Relaxed structures from a DFT study of an ordered monolayer of the phosphonic acid C12H27O3P (R-PO(OH)2 → RPO3H* + ½ H2, R = dodecyl) on bare Al(111)

They can include metastable forms, forms that only their symmetry keeps from distorting, and reference structures, such as a clean host or a free molecule. Many lattices were held, and may come from another functional. Learned potentials proposed many of the starting structures, and made any amorphous part.

A slab (12 Al, 12 C, 26 H, 3 O and 1 P atoms), relaxed in rev-vdW-DF2 with the first 6 atoms held:
54
Lattice="-4.2304 -2.4424 0 0 -4.8848 0 0 0 48" pbc="T T F"
Al -2.82 -3.257 1
Al 0 -3.257 1
Al -1.41 -0.814 1
Al -1.41 -4.071 3.303
Al -2.82 -1.628 3.303
Al 0 -1.628 3.303
Al -2.813 -4.924 5.707
Al -0.035 -4.861 5.731
Al -1.367 -2.423 5.712
Al -2.814 -3.244 7.896
Al -4.216 -5.676 8.275
Al -1.403 -0.828 8.274
O -1.244 -5.591 10.184
O -0.162 -3.264 10.27
H -3.31 -4.301 10.804
P -1.122 -4.264 10.937
O -2.597 -3.65 11.075
C -0.603 -4.547 12.638
H -3.808 -2.502 12.595
H -1.701 -1.523 12.745
H -0.561 -3.564 13.143
C -1.549 -5.506 13.368
H -2.545 -5.034 13.465
H -0.059 -1.527 14.654
H -2.199 -2.857 14.844
C -1.045 -1.031 14.751
H -0.869 -5.014 15.369
C -2.014 -1.965 15.474
H -2.996 -6.346 15.574
H -0.546 -2.91 16.753
H -2.683 -4.236 16.922
C -1.529 -2.409 16.853
H -1.349 -1.52 17.486
C -2.502 -3.349 17.56
H -3.484 -2.848 17.661
H -1.033 -4.296 18.835
C -2.02 -3.804 18.936
H -3.162 -5.64 18.994
C -2.986 -4.756 19.637
H -1.847 -2.918 19.578
H -3.972 -4.263 19.745
H -1.512 -5.713 20.9
C -2.494 -5.213 21.01
H -3.64 -2.164 21.106
H -2.308 -4.326 21.645
C -3.458 -6.152 21.731
H -0.213 -3.213 21.833
H -1.99 -2.214 23.003
C -2.964 -6.585 23.111
H -4.148 -3.525 23.272
H -2.763 -5.686 23.722
C -3.945 -2.607 23.848
H -0.679 -4.541 24.007
H -3.559 -2.908 24.835

A slab (12 Al, 12 C, 26 H, 3 O and 1 P atoms), relaxed in rev-vdW-DF2 with the first 6 atoms held:
54
Lattice="-4.2304 -2.4424 0 0 -4.8848 0 0 0 48" pbc="T T F"
Al -2.82 -3.257 1
Al 0 -3.257 1
Al -1.41 -0.814 1
Al -1.41 -4.071 3.303
Al -2.82 -1.628 3.303
Al 0 -1.628 3.303
Al -2.816 -4.922 5.712
Al -0.038 -4.855 5.731
Al -1.371 -2.417 5.707
Al -2.825 -3.254 7.894
Al -4.212 -5.682 8.286
Al -1.418 -0.824 8.277
O -0.011 -3.44 10.208
O -1.484 -5.541 10.25
H -2.186 -2.314 10.765
P -1.11 -4.214 10.937
O -2.387 -3.25 11.061
C -0.656 -4.558 12.647
H -3.951 -2.699 12.613
H -1.978 -1.367 12.901
H -0.432 -3.584 13.119
C -1.733 -5.315 13.431
H -2.667 -4.721 13.46
H -0.311 -1.291 14.815
C -1.287 -0.766 14.856
H -2.481 -2.557 15.021
H -1.103 -4.717 15.422
C -2.289 -1.637 15.609
H -3.263 -5.996 15.67
H -0.846 -2.531 16.948
C -1.829 -2.023 17.014
H -2.995 -3.838 17.139
H -1.654 -1.108 17.612
C -2.813 -2.931 17.748
H -3.793 -2.42 17.827
H -1.358 -3.85 19.059
C -2.339 -3.343 19.141
H -3.501 -5.164 19.261
H -2.159 -2.437 19.751
C -3.317 -4.259 19.872
H -0.067 -1.309 19.96
H -1.852 -5.179 21.171
C -2.833 -4.673 21.262
H -3.994 -6.494 21.396
H -2.647 -3.767 21.869
C -3.805 -5.587 22.003
H -0.555 -2.637 22.096
H -2.341 -1.629 23.292
C -3.314 -5.998 23.391
H -0.273 -0.489 23.56
H -3.116 -5.092 23.99
C -0.068 -4.455 24.133
H -1.03 -3.942 24.289
H -3.915 -2.311 25.121

A slab (12 Al, 12 C, 26 H, 3 O and 1 P atoms), relaxed in rev-vdW-DF2 with the first 6 atoms held:
54
Lattice="-4.2304 -2.4424 0 0 -4.8848 0 0 0 48" pbc="T T F"
Al -2.82 -3.257 1
Al 0 -3.257 1
Al -1.41 -0.814 1
Al -1.41 -4.071 3.303
Al -2.82 -1.628 3.303
Al 0 -1.628 3.303
Al -2.829 -4.925 5.734
Al -0.042 -4.855 5.711
Al -1.381 -2.412 5.712
Al -2.818 -3.246 7.898
Al -1.397 -5.684 8.279
Al -0.024 -3.232 8.29
O -4.064 -5.59 10.214
O -1.507 -0.932 10.251
H -3.947 -3.149 10.768
P -2.842 -6.152 10.943
O -3.041 -2.854 11.075
C -2.758 -5.57 12.647
H -2.736 -4.47 12.596
H -0.625 -0.968 12.854
H -3.703 -5.869 13.138
C -1.542 -1.207 13.419
H -1.583 -2.311 13.489
H -1.478 -4.379 14.735
C -1.437 -5.483 14.818
H -3.514 -3.151 14.929
H -2.318 -5.773 15.423
C -0.156 -0.992 15.55
H -0.11 -2.095 15.648
H -0.087 -4.135 16.83
C -0.024 -0.351 16.931
H -2.095 -2.867 17.019
C -2.958 -3.157 17.65
H -0.888 -0.644 17.558
H -2.894 -4.258 17.757
H -2.888 -6.289 18.918
C -2.823 -2.505 19.025
H -0.662 -2.573 19.119
C -1.526 -2.864 19.748
H -3.686 -2.795 19.656
H -1.462 -3.965 19.856
H -1.453 -1.111 21.015
C -1.398 -2.212 21.124
H -3.469 -4.74 21.244
H -2.269 -2.495 21.745
C -0.113 -2.583 21.861
H -0.059 -3.685 21.964
H -0.029 -0.838 23.132
C -4.224 -4.381 23.242
H -2.054 -4.507 23.411
H -0.878 -2.209 23.846
C -2.954 -4.78 23.986
H -2.919 -5.87 24.152
H -2.887 -4.29 24.97

A slab (12 Al, 12 C, 26 H, 3 O and 1 P atoms), relaxed in rev-vdW-DF2 with the first 6 atoms held:
54
Lattice="-4.2304 -2.4424 0 0 -4.8848 0 0 0 48" pbc="T T F"
Al -2.82 -3.257 1
Al 0 -3.257 1
Al -1.41 -0.814 1
Al -1.41 -4.071 3.303
Al -2.82 -1.628 3.303
Al 0 -1.628 3.303
Al -2.861 -4.867 5.707
Al -1.413 -2.486 5.695
Al -4.193 -2.421 5.746
Al -1.441 -0.834 7.895
Al -2.837 -3.279 8.274
Al -0.028 -3.239 8.287
O -4.09 -5.8 10.209
O -3.019 -3.247 10.254
H -1.933 -4.653 10.783
P -3.977 -7.139 10.938
O -1.227 -5.308 11.06
C -3.487 -2.054 12.66
H -2.484 -1.599 12.693
H -0.152 -1.552 13.041
H -4.201 -6.205 13.075
H -2.638 -3.951 13.311
C -3.568 -3.37 13.452
C -3.846 -3.146 14.94
H -0.527 -4.966 15.034
H -0.57 -2.621 15.171
H -3.028 -2.557 15.4
H -3.123 -5.036 15.726
C -4.059 -4.444 15.714
C -0.326 -1.785 17.143
H -1.245 -1.167 17.113
H -1.336 -3.689 17.278
H -3.815 -3.638 17.716
C -0.628 -3.087 17.881
H -3.935 -6.137 17.954
H -2.134 -2.265 19.197
C -1.213 -2.876 19.276
H -2.23 -4.781 19.385
H -0.509 -2.278 19.887
C -1.537 -4.178 20.005
H -0.615 -4.784 20.101
H -3.075 -3.359 21.285
C -2.151 -3.961 21.387
H -3.16 -5.871 21.517
H -1.463 -3.349 22.001
C -2.473 -5.255 22.129
H -1.548 -0.97 22.236
H -4.023 -4.44 23.393
C -3.089 -5.022 23.509
H -4.071 -6.961 23.699
H -2.411 -4.388 24.107
C -3.383 -6.314 24.267
H -2.459 -2.004 24.44
H -3.841 -6.114 25.248

A slab (28 Al, 24 C, 52 H, 6 O and 2 P atoms), relaxed in rev-vdW-DF2 with the first 14 atoms held:
112
Lattice="-9.8709 -2.4424 0 0 -4.8848 0 0 0 48" pbc="T T F"
Al -7.051 -5.699 1
Al -4.23 -5.699 1
Al -8.461 -3.257 1
Al -5.641 -3.257 1
Al -2.82 -3.257 1
Al 0 -3.257 1
Al -1.41 -0.814 1
Al -8.461 -6.513 3.303
Al -7.051 -4.071 3.303
Al -4.23 -4.071 3.303
Al -1.41 -4.071 3.303
Al -5.641 -1.628 3.303
Al -2.82 -1.628 3.303
Al 0 -1.628 3.303
Al -9.831 -7.296 5.634
Al -2.855 -4.919 5.567
Al -1.384 -2.464 5.569
Al -4.302 -2.411 5.597
Al -8.475 -4.863 5.66
Al -5.631 -4.857 5.696
Al -7.061 -2.476 5.663
Al -2.861 -3.274 7.752
Al -1.383 -0.874 7.812
Al -7.069 -5.718 7.942
Al -4.165 -5.74 8.234
Al -0.087 -3.277 8.218
Al -8.464 -3.287 8.342
Al -5.646 -3.26 8.332
O -3.995 -5.567 10.11
O -0.35 -3.55 10.139
O -5.391 -3.424 10.203
O -8.563 -3.094 10.327
H -2.395 -3.404 10.715
P -4.398 -4.339 10.938
P -9.2 -6.748 11.012
H -8.203 -4.786 11.049
O -3.087 -3.548 11.409
O -8.086 -5.692 11.462
H -5.938 -5.533 12.214
H -0.971 -0.614 12.174
C -0.122 -4.878 12.519
C -5.134 -4.833 12.495
H -6.285 -3.007 12.617
H -1.119 -2.977 12.833
H -9.293 -3.112 13.043
H -4.383 -5.405 13.069
C -5.706 -3.657 13.299
C -0.612 -3.75 13.435
H -4.882 -3.034 13.696
H -9.615 -5.704 13.916
H -2.413 -4.791 13.99
H -7.44 -4.718 14.01
C -6.615 -4.117 14.439
C -1.587 -4.256 14.496
H -7.68 -2.238 14.555
H -2.648 -2.387 14.687
H -1.087 -5.003 15.143
H -6.064 -4.8 15.115
C -7.193 -2.955 15.245
C -2.167 -3.133 15.351
H -6.37 -2.392 15.727
H -9.03 -3.942 15.811
H -3.997 -4.16 15.871
H -1.345 -2.595 15.866
C -8.198 -3.4 16.305
C -3.178 -3.62 16.386
H -9.238 -6.392 16.463
H -4.242 -1.744 16.569
H -2.697 -4.365 17.049
H -7.723 -4.139 16.98
C -8.769 -2.251 17.135
C -3.767 -2.494 17.232
H -7.941 -6.603 17.642
H -0.745 -0.802 17.657
H -5.601 -3.519 17.754
H -2.947 -1.958 17.751
C -9.788 -2.717 18.172
C -4.781 -2.979 18.266
H -0.974 -3.278 18.375
H -5.849 -5.99 18.456
H -9.32 -3.473 18.833
H -4.3 -3.725 18.928
C -0.496 -4.033 19.028
C -5.365 -1.852 19.115
H -9.544 -5.948 19.548
H -2.33 -5.063 19.528
H -4.54 -1.313 19.622
H -7.193 -2.876 19.66
C -1.508 -4.537 20.056
C -6.364 -2.339 20.163
H -2.594 -2.68 20.313
H -7.443 -5.358 20.379
H -1.028 -0.419 20.695
H -5.875 -3.088 20.813
C -2.1 -3.443 20.944
C -6.938 -6.103 21.027
H -3.917 -4.503 21.428
H -6.109 -5.556 21.519
H -1.283 -2.917 21.474
H -8.739 -2.265 21.601
C -3.099 -3.987 21.966
C -7.914 -6.6 22.092
H -9.004 -4.726 22.329
H -4.196 -2.128 22.294
H -2.603 -4.764 22.577
H -7.4 -2.452 22.736
C -3.684 -2.91 22.878
C -8.484 -5.473 22.952
H -7.681 -4.946 23.494
H -2.891 -2.416 23.465
H -4.413 -3.332 23.588
H -9.202 -5.85 23.697

A slab (28 Al, 24 C, 52 H, 6 O and 2 P atoms), relaxed in rev-vdW-DF2 with the first 14 atoms held:
112
Lattice="-9.8709 -2.4424 0 0 -4.8848 0 0 0 48" pbc="T T F"
Al -7.051 -5.699 1
Al -4.23 -5.699 1
Al -8.461 -3.257 1
Al -5.641 -3.257 1
Al -2.82 -3.257 1
Al 0 -3.257 1
Al -1.41 -0.814 1
Al -8.461 -6.513 3.303
Al -7.051 -4.071 3.303
Al -4.23 -4.071 3.303
Al -1.41 -4.071 3.303
Al -5.641 -1.628 3.303
Al -2.82 -1.628 3.303
Al 0 -1.628 3.303
Al -9.837 -7.299 5.593
Al -5.62 -4.859 5.629
Al -2.856 -4.922 5.603
Al -7.048 -2.475 5.612
Al -1.398 -2.467 5.583
Al -8.474 -4.864 5.676
Al -4.278 -2.421 5.671
Al -1.397 -0.85 7.824
Al -6.912 -5.76 7.879
Al -2.869 -3.35 7.866
Al -8.397 -3.268 8.12
Al -0.073 -3.308 8.147
Al -4.111 -5.781 8.474
Al -5.587 -3.352 8.503
O -8.423 -3.454 10.074
O -0.129 -3.05 10.052
O -5.531 -3.121 10.446
O -3.912 -1.123 10.454
H -7.846 -6.699 10.658
P -8.872 -4.753 10.777
O -7.643 -5.76 10.94
H -3.348 -4.386 10.97
O -3.119 -3.445 11.229
P -4.354 -2.434 11.151
H -0.46 -4.894 11.888
H -1.523 -1.331 12.368
C -9.29 -4.285 12.453
C -0.564 -0.838 12.612
H -5.733 -5.111 12.675
H -8.351 -3.857 12.854
C -4.647 -2.091 12.905
H -9.484 -5.207 13.029
H -6.747 -6.486 13.073
C -5.774 -6.021 13.301
H -3.672 -1.705 13.26
H -4.773 -3.077 13.392
H -1.696 -3.37 13.666
C -0.571 -0.302 14.045
H -9.468 -7.133 14.241
H -2.676 -4.714 14.236
C -1.698 -4.214 14.38
H -6.858 -3.818 14.559
C -5.721 -5.644 14.786
H -0.606 -1.153 14.753
H -7.832 -5.222 15.008
H -4.753 -5.154 15.009
C -6.864 -4.719 15.205
H -5.741 -1.677 15.406
H -2.709 -1.866 15.54
C -1.589 -3.7 15.815
H -0.608 -3.201 15.948
H -3.685 -3.232 16.087
C -2.702 -2.738 16.223
H -7.957 -2.463 16.376
H -1.578 -4.561 16.512
C -6.814 -4.28 16.668
H -8.928 -3.851 16.878
H -5.847 -3.776 16.868
C -7.959 -3.341 17.053
H -6.828 -5.171 17.325
H -3.714 -5.312 17.416
C -2.573 -2.252 17.665
H -1.594 -1.749 17.795
H -4.67 -1.808 17.96
C -3.692 -1.304 18.093
H -9.041 -5.932 18.209
H -2.551 -3.126 18.346
C -7.891 -2.861 18.503
H -0.13 -4.875 18.739
H -6.922 -2.352 18.673
C -9.031 -6.804 18.893
H -7.89 -3.737 19.18
H -4.717 -3.896 19.308
C -3.56 -5.713 19.539
H -2.585 -5.202 19.667
H -5.66 -5.288 19.843
C -4.686 -4.777 19.978
H -0.228 -2.064 20.073
H -3.527 -1.706 20.212
C -8.939 -6.317 20.34
H -7.97 -5.8 20.489
H -1.176 -3.456 20.602
C -0.206 -2.94 20.75
H -8.918 -2.305 21.02
H -5.747 -2.488 21.207
C -4.559 -4.308 21.428
H -3.588 -3.793 21.557
H -6.67 -3.893 21.78
C -5.697 -3.38 21.854
H -1.309 -0.657 21.958
H -4.525 -5.188 22.095
C -0.103 -2.462 22.199
H -9.011 -4.379 22.339
H -2.223 -2.066 22.537
C -1.254 -1.544 22.611
H -0.069 -3.34 22.87
H -5.577 -3.037 22.893
H -1.143 -1.193 23.649

A slab (28 Al, 24 C, 52 H, 6 O and 2 P atoms), relaxed in rev-vdW-DF2 with the first 14 atoms held:
112
Lattice="-9.8709 -2.4424 0 0 -4.8848 0 0 0 48" pbc="T T F"
Al -7.051 -5.699 1
Al -4.23 -5.699 1
Al -8.461 -3.257 1
Al -5.641 -3.257 1
Al -2.82 -3.257 1
Al 0 -3.257 1
Al -1.41 -0.814 1
Al -8.461 -6.513 3.303
Al -7.051 -4.071 3.303
Al -4.23 -4.071 3.303
Al -1.41 -4.071 3.303
Al -5.641 -1.628 3.303
Al -2.82 -1.628 3.303
Al 0 -1.628 3.303
Al -8.438 -4.899 5.606
Al -5.665 -4.902 5.618
Al -4.231 -2.459 5.628
Al -1.439 -2.415 5.618
Al -0.024 -0.018 5.613
Al -2.806 -4.857 5.678
Al -7.056 -2.414 5.656
Al -9.813 -5.699 7.856
Al -4.343 -5.738 7.91
Al -8.426 -3.288 7.949
Al -5.719 -3.304 7.992
Al -2.87 -3.226 8.139
Al -1.367 -0.838 8.189
Al -7.101 -5.742 8.723
O -2.761 -3.363 9.967
O -1.363 -0.637 10.031
O -7.267 -5.793 10.543
P -2.231 -4.527 10.831
O -3.435 -5.304 11.447
H -4.32 -4.76 11.563
H -0.427 -3.272 11.572
O -5.663 -4.159 11.741
P -6.663 -5.309 11.88
C -1.202 -3.837 12.123
H -5.877 -2.549 12.145
H -8.588 -4.041 12.371
H -0.7 -4.681 12.629
H -2.635 -2.268 12.578
O -5.977 -1.651 12.605
C -8.004 -4.777 12.959
H -8.659 -5.649 13.123
C -1.948 -2.938 13.122
H -1.207 -2.281 13.612
H -3.511 -4.318 13.756
H -6.85 -3.35 14.128
C -2.717 -3.697 14.206
C -7.574 -4.163 14.302
H -9.361 -2.96 14.361
H -2.035 -4.405 14.719
H -4.053 -2.077 14.72
H -7.056 -4.924 14.915
C -8.788 -3.609 15.054
C -3.337 -2.75 15.232
H -9.472 -4.438 15.32
H -2.549 -2.092 15.653
H -4.818 -4.154 15.96
H -7.768 -1.979 16.049
H -0.391 -4.046 16.159
C -8.47 -2.796 16.309
C -4.041 -3.48 16.374
C -9.739 -7.091 16.928
H -3.315 -4.14 16.89
H -5.446 -1.917 16.886
H -7.944 -3.427 17.05
H -0.565 -0.587 17.184
C -4.674 -2.533 17.39
H -3.91 -1.815 17.749
H -8.822 -5.393 17.917
H -1.462 -2.633 17.903
C -9.517 -6.22 18.164
H -6.047 -3.983 18.228
C -5.297 -3.248 18.587
C -0.954 -3.202 18.708
H -9.016 -6.813 18.954
H -6.666 -6.524 19.041
H -1.639 -4.035 18.962
H -4.519 -3.846 19.103
C -5.955 -2.293 19.582
H -2.627 -1.2 19.638
H -0.115 -1.455 19.677
C -0.787 -2.299 19.929
H -5.188 -1.615 20.004
H -7.456 -3.681 20.289
C -2.118 -1.757 20.45
C -6.688 -3.005 20.718
H -0.277 -2.86 20.737
H -2.787 -2.606 20.693
H -8.053 -6.272 21.164
H -5.982 -3.665 21.261
H -1.334 -4.875 21.427
H -3.844 -4.676 21.369
C -7.354 -2.051 21.709
C -1.987 -0.851 21.673
H -6.59 -6.267 22.152
C -3.333 -5.221 22.185
H -8.845 -3.465 22.372
H -3.983 -1.2 22.426
H -1.469 -1.398 22.486
C -8.111 -2.773 22.825
H -9.556 -6.077 23.241
H -2.574 -3.439 23.188
C -3.205 -4.316 23.409
H -7.405 -3.41 23.39
H -4.187 -3.946 23.746
C -8.826 -6.704 23.781
H -8.111 -6.026 24.274
H -2.74 -4.853 24.251
H -9.373 -2.364 24.566

A slab (28 Al, 24 C, 52 H, 6 O and 2 P atoms), relaxed in rev-vdW-DF2 with the first 14 atoms held:
112
Lattice="-9.8709 -2.4424 0 0 -4.8848 0 0 0 48" pbc="T T F"
Al -7.051 -5.699 1
Al -4.23 -5.699 1
Al -8.461 -3.257 1
Al -5.641 -3.257 1
Al -2.82 -3.257 1
Al 0 -3.257 1
Al -1.41 -0.814 1
Al -8.461 -6.513 3.303
Al -7.051 -4.071 3.303
Al -4.23 -4.071 3.303
Al -1.41 -4.071 3.303
Al -5.641 -1.628 3.303
Al -2.82 -1.628 3.303
Al 0 -1.628 3.303
Al -5.68 -4.918 5.571
Al -2.776 -4.854 5.629
Al -4.212 -2.475 5.567
Al -7.118 -2.413 5.612
Al -1.424 -2.422 5.641
Al -0.008 -0.026 5.648
Al -8.453 -4.857 5.678
Al -4.218 -5.767 7.788
Al -5.685 -3.269 7.796
Al -9.857 -5.729 7.92
Al -2.892 -3.297 8.219
Al -1.397 -0.88 8.223
Al -6.964 -5.711 8.304
Al -8.461 -3.259 8.308
O -1.497 -0.698 10.121
O -8.366 -3.451 10.214
O -3.059 -3.526 10.178
O -6.789 -5.49 10.256
H -3.624 -1.847 10.81
P -2.579 -4.814 10.884
P -7.289 -4.221 10.983
H -6.249 -2.292 10.958
O -3.804 -5.809 11.152
O -6.092 -3.211 11.319
H -1.011 -3.77 12.236
H -8.735 -5.464 12.339
C -1.921 -4.346 12.488
C -7.924 -4.752 12.58
H -9.046 -2.924 12.841
H -3.31 -2.706 12.835
H -1.592 -0.394 12.981
H -7.13 -5.332 13.086
H -4.606 -4.793 13.43
C -2.838 -3.525 13.404
C -8.446 -3.612 13.463
H -7.596 -3.024 13.855
C -3.916 -4.314 14.148
H -2.201 -3.035 14.163
H -0.271 -2.281 14.174
H -5.246 -2.648 14.499
C -9.312 -4.136 14.61
H -3.442 -5.134 14.724
H -0.533 -4.727 14.894
C -4.685 -3.395 15.096
H -8.731 -4.853 15.223
H -6.394 -4.679 15.481
C -0.028 -0.607 15.513
H -3.959 -2.81 15.698
H -9.086 -2.519 16.042
H -1.808 -1.737 15.985
C -5.635 -4.11 16.054
H -6.894 -2.389 16.423
C -1.024 -1.172 16.527
H -5.07 -4.863 16.638
H -2.228 -4.273 16.769
C -6.328 -3.139 17.01
H -0.514 -1.917 17.169
C -1.697 -5.005 17.408
H -8.028 -4.397 17.479
H -5.557 -2.561 17.559
H -3.447 -1.312 17.851
H -0.926 -4.428 17.955
C -7.258 -3.81 18.018
H -8.504 -6.956 18.354
C -2.679 -0.735 18.405
H -6.685 -4.545 18.615
H -3.936 -3.879 18.685
C -7.941 -2.813 18.954
H -2.146 -1.476 19.032
C -3.37 -4.599 19.308
H -9.65 -4.055 19.425
H -7.168 -2.232 19.495
H -5.068 -5.849 19.791
H -2.605 -4 19.84
C -8.88 -3.469 19.965
C -4.31 -5.244 20.326
H -0.26 -4.174 20.292
H -8.314 -4.204 20.568
H -5.606 -3.535 20.625
C -9.565 -2.469 20.895
H -3.738 -1.077 20.947
C -5.015 -4.242 21.239
H -8.796 -6.767 21.436
H -1.404 -1.261 21.362
H -6.684 -5.518 21.743
H -4.259 -3.626 21.764
C -0.633 -0.683 21.907
C -5.927 -4.907 22.27
H -1.875 -3.811 22.268
H -0.066 -1.423 22.501
H -7.228 -3.189 22.612
C -1.304 -4.562 22.84
H -5.333 -5.618 22.874
C -6.622 -3.904 23.191
H -0.555 -4.019 23.44
H -2.001 -5.053 23.538
H -5.884 -3.32 23.766
H -7.288 -4.404 23.911

A slab (28 Al, 24 C, 52 H, 6 O and 2 P atoms), relaxed in rev-vdW-DF2 with the first 14 atoms held:
112
Lattice="-9.8709 -2.4424 0 0 -4.8848 0 0 0 48" pbc="T T F"
Al -7.051 -5.699 1
Al -4.23 -5.699 1
Al -8.461 -3.257 1
Al -5.641 -3.257 1
Al -2.82 -3.257 1
Al 0 -3.257 1
Al -1.41 -0.814 1
Al -8.461 -6.513 3.303
Al -7.051 -4.071 3.303
Al -4.23 -4.071 3.303
Al -1.41 -4.071 3.303
Al -5.641 -1.628 3.303
Al -2.82 -1.628 3.303
Al 0 -1.628 3.303
Al -8.451 -4.912 5.608
Al -2.864 -4.909 5.586
Al -0.003 -4.854 5.591
Al -1.382 -2.457 5.607
Al -7.021 -2.43 5.622
Al -4.269 -2.425 5.613
Al -5.65 -4.87 5.763
Al -2.838 -3.291 7.841
Al -8.499 -3.257 7.862
Al -1.415 -0.811 7.862
Al -7.118 -5.762 8.142
Al -4.134 -5.773 8.245
Al -5.646 -3.253 8.189
Al -0.049 -3.255 8.171
O -6.907 -5.718 10.136
O -4.334 -5.661 10.14
O -5.697 -3.5 10.091
O -0.236 -3.024 10.07
P -5.616 -4.946 10.621
H -7.772 -6.653 10.912
P -9.737 -5.928 11.453
O -8.595 -2.145 11.468
H -1.537 -5.101 11.71
H -8.971 -3.875 11.847
H -2.083 -3.502 12.216
O -9.25 -4.7 12.34
C -1.248 -4.22 12.319
C -5.671 -4.892 12.417
H -6.3 -2.086 12.478
H -6.562 -4.284 12.648
H -4.798 -4.308 12.756
C -5.776 -6.251 13.126
H -4.767 -1.786 13.287
H -2.319 -1.422 13.654
C -1.003 -4.606 13.786
H -0.069 -0.304 13.874
H -7.488 -5.597 14.25
H -3.1 -4.848 14.277
C -2.164 -0.556 14.328
C -6.535 -6.123 14.448
H -0.866 -3.694 14.395
H -7.429 -3.203 14.437
H -5.97 -5.471 15.143
C -6.851 -2.564 15.132
H -5.916 -3.115 15.351
H -3.262 -2.778 15.511
H -1.024 -1.645 15.812
C -1.966 -1.065 15.755
H -8.572 -6.684 16.186
C -3.135 -1.934 16.219
H -4.072 -1.346 16.153
H -1.84 -5.093 16.447
H -8.631 -4.302 16.433
C -7.652 -2.372 16.418
H -7.077 -6.62 17.119
C -8.04 -3.668 17.123
H -4.31 -4.179 17.332
H -7.129 -4.249 17.361
C -2.995 -2.489 17.636
H -2.066 -3.088 17.71
H -5.115 -2.742 17.971
C -4.19 -3.346 18.053
H -9.738 -2.819 18.153
C -8.835 -3.413 18.4
H -2.873 -1.651 18.351
H -9.868 -5.313 18.487
H -5.441 -5.572 19.15
H -8.236 -2.772 19.077
C -9.259 -4.672 19.152
H -8.365 -5.269 19.411
H -3.175 -4.537 19.55
C -4.087 -3.913 19.468
H -6.215 -4.115 19.787
C -5.306 -4.742 19.872
H -1.064 -1.298 20.142
H -3.951 -3.082 20.188
C -0.178 -1.904 20.418
H -1.231 -3.788 20.567
H -6.59 -2.067 20.975
H -9.435 -3.692 21.069
C -0.639 -3.119 21.219
C -5.217 -5.31 21.288
H -4.313 -5.945 21.372
H -9.631 -6.153 21.541
H -7.344 -5.486 21.613
C -6.445 -6.125 21.697
H -5.073 -4.482 22.008
H -2.353 -2.156 22.105
C -1.47 -2.732 22.442
H -2.528 -4.625 22.675
H -0.884 -2.039 23.073
C -6.347 -1.801 23.114
H -5.456 -2.443 23.227
C -1.927 -3.925 23.277
H -7.23 -2.405 23.376
H -1.063 -4.486 23.671
H -6.264 -5.874 23.855
H -2.54 -3.608 24.135

A slab (16 Al, 12 C, 26 H, 3 O and 1 P atoms), relaxed in rev-vdW-DF2 with the first 8 atoms held:
58
Lattice="-5.6405 0 0 0 -4.8848 0 0 0 48" pbc="T T F"
Al -2.82 -3.257 1
Al 0 -3.257 1
Al -4.23 -0.814 1
Al -1.41 -0.814 1
Al -4.23 -4.071 3.303
Al -1.41 -4.071 3.303
Al -2.82 -1.628 3.303
Al 0 -1.628 3.303
Al -1.426 -2.458 5.632
Al -5.625 -0.01 5.636
Al -2.86 -4.844 5.656
Al -4.194 -2.397 5.705
Al -5.618 -3.291 7.893
Al -1.448 -0.826 7.851
Al -4.295 -0.816 8.246
Al -2.77 -3.277 8.265
O -4.308 -1.068 10.141
O -2.695 -3.085 10.235
H -2.181 -4.754 10.881
P -3.222 -1.805 10.932
O -2.014 -0.796 11.215
H -4.819 -4.094 11.916
H -0.254 -2.728 12.228
C -4.991 -3.244 12.602
C -3.803 -2.274 12.564
H -2.924 -2.719 13.068
H -4.032 -1.342 13.109
H -0.632 -0.677 13.51
H -1.678 -4.214 13.925
C -5.203 -3.749 14.033
C -0.733 -4.714 14.212
H -4.272 -4.247 14.373
H -5.333 -2.883 14.712
H -1.932 -2.159 15.164
H -2.967 -0.794 15.592
C -0.849 -0.348 15.647
C -2.021 -1.305 15.862
H -5.546 -0.86 15.925
H -0.938 -4.377 16.344
H -3.232 -3.627 16.801
H -4.246 -2.256 17.26
C -2.123 -1.831 17.293
C -3.302 -2.78 17.512
H -1.181 -2.35 17.557
H -2.201 -0.979 17.995
H -4.52 -0.219 18.452
H -5.517 -3.724 18.919
C -3.391 -3.32 18.939
C -4.577 -4.257 19.165
H -2.451 -3.852 19.185
H -3.451 -2.474 19.65
H -0.214 -1.679 20.09
C -4.666 -4.801 20.592
H -1.174 -0.293 20.652
C -0.227 -0.838 20.804
H -3.732 -0.458 20.832
H -4.716 -3.955 21.301
H -0.245 -1.259 21.821

A slab (16 Al, 12 C, 26 H, 3 O and 1 P atoms), relaxed in rev-vdW-DF2 with the first 8 atoms held:
58
Lattice="2.8203 4.8848 0 -2.8203 4.8848 0 0 0 48" pbc="T T F"
Al 0 1.628 1
Al -1.41 4.071 1
Al 1.41 4.071 1
Al 0 6.513 1
Al 0 3.257 3.303
Al -1.41 5.699 3.303
Al 1.41 5.699 3.303
Al 0 8.141 3.303
Al -1.412 2.455 5.641
Al 1.416 2.455 5.643
Al 0.001 4.849 5.724
Al 0.004 9.749 5.686
Al -0.003 1.697 7.924
Al 0.004 6.591 7.916
Al -1.436 4.125 8.395
Al 1.435 4.114 8.353
O 1.29 4.129 10.238
O -1.268 4.178 10.284
H 0.113 6.642 10.813
P 0.032 4.463 11.055
O 0.078 5.988 11.556
H -0.204 2.488 12.257
C 0.04 3.52 12.577
H -0.624 8.242 12.625
H -0.801 3.868 13.204
C 1.373 3.533 13.338
H 1.543 4.531 13.783
H -1.742 6.379 13.97
H 0.678 6.872 14.26
C 1.4 2.454 14.422
C -0.044 7.139 15.056
H 0.655 2.691 15.207
H 0.311 8.094 15.493
H -0.432 5.11 15.697
H 2.043 5.486 15.937
C -0.039 6.053 16.132
C 1.34 5.788 16.738
H -0.747 6.33 16.938
H 1.744 6.732 17.155
H 0.907 3.778 17.417
H -2.249 4.104 17.642
C 1.322 4.719 17.831
C -0.123 9.323 18.439
H 0.624 5.028 18.633
H -2.517 5.383 18.832
H -0.599 7.341 19.164
H -0.918 2.745 19.351
C -0.155 8.279 19.555
C -1.601 3.089 20.153
H 1.985 3.738 20.358
H -1.157 4.024 20.549
H 0.729 5.995 20.87
H 0.427 1.368 21.073
C 1.179 6.925 21.266
C -0.263 1.736 21.852
H 0.501 7.272 22.068
H 0.19 2.641 22.29
H -0.315 0.971 22.642
